Simulation summary

Compound & Space group & Case & Theory & Remark & Result & observed \\
\hline
ordered Ga0.75Al0.25P0.75As0.25 & R3m, #160 & neutral As monovacancy, 32-atom supercell, referenced to the pure elements & PET-OMat-S+D3(BJ) (machine-learned potential) & - & energy of formation 3.35 eV & - \\
ordered Hf0.5Zr0.5SnS2Se2 & C2/m, #12 & - & PBE+D3(BJ) & - & mean bond length at the Hf site for 6-fold coordination 2.636 Å; mean bond length at the Zr site for 6-fold coordination 2.655 Å & - \\
OTeZr & P2_13, #198 & - & r²SCAN & - & longitudinal sound velocity vl (polycrystalline) 5.023 km s⁻¹; shear sound speed (polycrystalline) 2.501 km s⁻¹; θD^el 314.7 K & - \\
EuGe2-type barium disilicide (11-20) & - & t_film = 8.2 Å & PBEsol & - & E_surf 0.64 J m-2 & - \\
monoclinic AlNbO4 & C2/m & (001) surface, 12.3 Å film & PBEsol & - & E_vac − E_VBM 6.91 eV & - \\
wurtzite indium nitride (11-20) & - & t_film = 7.1 Å & PBEsol & - & conduction band minimum below the vacuum level 4.92 eV & InN (P63mc): electron affinity 5.8 eV (approximate value) \\
NbScSi2 & Pmn2_1, #31 & - & PET-OMat-S (machine-learned potential) & without LO-TO splitting & maximum zone-center phonon frequency (no LO-TO splitting) 403 1/cm & - \\
BiSb3Se3Te3 & Cm & (010) surface, 4.2 Å film & PBE & - & E_vac − E_VBM 4.98 eV & - \\
MoS4Zr & P-6m2, #187 & substitutional Bi on the S site (next to 3 Mo), sublattice concentration 1/16 & rev-vdW-DF2 & doubtful: it includes the strain energy of another functional's geometry & energy of substitution 1.93 eV & - \\
TaSiAs & P4/nmm & (100) surface, 8.7 Å film & PBEsol & - & E_surf 2.13 J m-2 & - \\
CrCsF6KRb & F-43m, #216 & - & PBEsol+U & doubtful: the cell and its end members may not have kept one structure & mixing enthalpy with respect to Fm-3m Cs2KCrF6 and Fm-3m Rb2KCrF6 1.226 meV/atom & - \\
Al2CS & R3m, #160 & neutral Al monovacancy (3-fold site), 28-atom supercell, referenced to the pure elements & LDA & doubtful: it includes the strain energy of another functional's geometry & energy of formation 6.35 eV & - \\
CuPt-ordered In0.5Ga0.5Sb (11-20) & R3m, #160 & t_film = 6.7 Å & PBEsol & - & E_surf 0.50 J m-2 & - \\
AlO3Ti & R3c, #161 & neutral Ti monovacancy, 40-atom supercell, referenced to the pure elements & r²SCAN & doubtful: it includes the strain energy of another functional's geometry & energy of formation 0.71 eV & - \\
InTe & R3m & sheet, 2 layers & PBE+D3(BJ) & - & E_vac − E_VBM 5.04 eV & - \\
fcc magnesium (001) & - & t_film = 20.3 Å & PET-OMAD-S (machine-learned potential) & - & E_surf 0.74 J m-2 & Mg (P63/mmc): mean surface energy 0.79 J/m² \\
CoGeNiSi & Pmm2, #25 & substitutional Cu on the Ni site, 25% Cu doping & LAK & doubtful: the average over energy may be far from the value at the Fermi level itself, and can even change the other way & density of states within about 0.4 eV of the Fermi energy 0.472 states/eV per atom & - \\
TaMo4 & I4/m & Ti substituting for Ta, 1 in 5 & MACE-MPA-0 (machine-learned potential) & - & energy of substitution -0.19 eV & - \\
Ge2Si2N4SO & Cm & - & PBEsol+D3 & - & effective mass of electrons 0.50 m₀ & - \\
fcc platinum (001) & - & t_film = 9.9 Å & LDA & - & calculated band-gap energy 0.00 eV & bulk Pt (Fm-3m): band gap 0 eV (a metal, no gap) \\
AgCo (11-20) & R-3m, #166 & t_film = 8.1 Å & revPBE & - & WF 3.68 eV & - \\
ordered GaP0.5As0.25Sb0.25 & R3m, #160 & neutral Ga monovacancy (next to 3 P and 1 Sb), 32-atom simulation cell & r²SCAN & doubtful: the moment doesn't fit the electron count, so bands are partly filled on this k-mesh & total spin moment per cell 0.704 μ_B; maximum atom-resolved spin moment 0.085 μ_B & - \\
Ir3Pa & P4/mmm, #123 & substitutional Ni on the Ir site (site 2 of 2), +2.4% biaxial strain in the (001) plane, 1/24 doping & r²SCAN & - & density of states within about 0.4 eV of the Fermi energy 0.541 states/eV per atom & - \\
ordered W0.5Mo0.5 (010) & Cmme, #67 & t_film = 6.7 Å & r²SCAN & - & density of states within about 0.2 eV of the Fermi energy 0.751 states/eV per atom & - \\
Al4PAs2Sb & Cm & (010) surface, 10.2 Å film & r²SCAN & doubtful: it includes the strain energy of another functional's geometry & E_surf 0.77 J m-2 & - \\
SSeSi & - & 2D sheet & HSE06 & - & E_vac − E_VBM 6.91 eV & - \\
Al2LaO6Sc & Imm2, #44 & neutral antisite Sc on the La sublattice, 40-atom supercell, referenced to the pure elements & PBE & - & energy of formation 0.76 eV & - \\
rock-salt zirconium nitride (001) & - & t_film = 9.1 Å & rVV10 & - & density of states within about 0.2 eV of the Fermi energy 0.492 states/eV per atom & - \\
TaW2Mo & C2/c & (001) surface, 4.5 Å film & PBEsol & - & E_surf 3.21 J m-2 & - \\
MoSi6TaW & Cm, #8 & - & r²SCAN & - & lattice parameter along the a axis 8.556 Å; unit-cell parameter b 3.217 Å; c-axis lattice parameter 9.722 Å & - \\
ordered MoS0.5Se1.5 & P3m1, #156 & neutral H interstitial, 24-atom supercell, referenced to the pure elements & LDA & doubtful: it includes the strain energy of another functional's geometry & energy of formation 0.72 eV & - \\
tungsten (110) & Im-3m, #229 & t_film = 4.5 Å & PBEsol & - & E_surf 3.42 J m-2 & W (bcc, Im-3m): mean surface energy 2.8 J/m² \\